Computed values

Calculations on N on O's site next to W on In's site in InGaZnO4 in P2/m (Ga and Zn ordered in rows, charge +2, Cs symmetry) with PBEsol at r2SCAN's lattice yield a nitrogen–tungsten bond distance in the defect center of 1.816 Å.